Relaxed structures from a DFT study of a 4-layer stack of GaSe in AbbA BccB CbbC BaaB stacking; sites lettered from the bottom, anions in capitals

They can include metastable forms, forms that only their symmetry keeps from distorting, and reference structures, such as a clean host or a free molecule. Many lattices were held, and may come from another functional.

A free-standing sheet (8 Ga and 8 Se atoms), relaxed in r2SCAN+rVV10:
16
Lattice="3.2484 -1.8754 0 3.2484 1.8754 0 0 0 43" pbc="T T F"
Se 0 0 7.01
Ga 2.166 0 8.173
Ga 2.166 0 10.606
Se 0 0 11.769
Se 2.166 0 15.077
Ga 4.331 0 16.24
Ga 4.331 0 18.672
Se 2.166 0 19.835
Se 4.331 0 23.165
Ga 2.166 0 24.328
Ga 2.166 0 26.76
Se 4.331 0 27.923
Se 2.166 0 31.232
Ga 0 0 32.394
Ga 0 0 34.827
Se 2.166 0 35.99

A free-standing sheet (8 Ga and 8 Se atoms), relaxed in rev-vdW-DF2:
16
Lattice="3.2759 -1.8914 0 3.2759 1.8914 0 0 0 43" pbc="T T F"
Se 0 0 7.037
Ga 2.184 0 8.22
Ga 2.184 0 10.671
Se 0 0 11.856
Se 2.184 0 15.061
Ga 4.368 0 16.244
Ga 4.368 0 18.695
Se 2.184 0 19.879
Se 4.368 0 23.121
Ga 2.184 0 24.305
Ga 2.184 0 26.756
Se 4.368 0 27.94
Se 2.184 0 31.145
Ga 0 0 32.328
Ga 0 0 34.779
Se 2.184 0 35.962

A free-standing sheet (8 Ga and 8 Se atoms), relaxed in optB86b-vdW:
16
Lattice="3.2677 -1.8866 0 3.2677 1.8866 0 0 0 43" pbc="T T F"
Se 0 0 7.033
Ga 2.178 0 8.219
Ga 2.178 0 10.665
Se 0 0 11.853
Se 2.178 0 15.06
Ga 4.357 0 16.246
Ga 4.357 0 18.693
Se 2.178 0 19.879
Se 4.357 0 23.121
Ga 2.178 0 24.308
Ga 2.178 0 26.754
Se 4.357 0 27.941
Se 2.178 0 31.147
Ga 0 0 32.334
Ga 0 0 34.78
Se 2.178 0 35.965

A free-standing sheet (8 Ga and 8 Se atoms), relaxed in LDA:
16
Lattice="3.2099 -1.8532 0 3.2099 1.8532 0 0 0 43" pbc="T T F"
Se 0 0 7.344
Ga 2.14 0 8.511
Ga 2.14 0 10.915
Se 0 0 12.085
Se 2.14 0 15.182
Ga 4.28 0 16.351
Ga 4.28 0 18.757
Se 2.14 0 19.927
Se 4.28 0 23.072
Ga 2.14 0 24.243
Ga 2.14 0 26.648
Se 4.28 0 27.818
Se 2.14 0 30.916
Ga 0 0 32.085
Ga 0 0 34.489
Se 2.14 0 35.656
